First-principles data

formula, symmetry, case, functional, remark, result
"clean (010) face of orthorhombic NiSi (Pnma, shortest axis b)", -, "surface Si atom (bonded to 4 Ni and Si, and to S of the adsorbate; level with the adsorbate-free surface's top heavy atom) beside intact adsorbed thiophene, surface coverage 0.89 nm⁻²", r²SCAN ΔSCF on r²SCAN+rVV10 geometries, "its lab check passed, but had no case like this; the thin slab distorts; the surface is metastable, as it has a lower form", "Si 2p3/2 BE (vs. E_F, one-point calibration to experiment) 99.59 eV; Si 2p3/2 chemical shift referenced to the substrate's own Si 2p3/2 line 0.03 eV; Si 2p3/2 initial-state shift vs. the substrate line 0.07 eV; final-state contribution to the Si 2p3/2 core-level shift relative to the substrate peak -0.04 eV"
alpha-gallium oxide, No. 167, Ge_Ga, DD-RSH-CAM, -, minimum Ge–O interatomic distance in charge state +1 1.85 Å; off-centre displacement of the Ge atom at charge +1 0.07 Å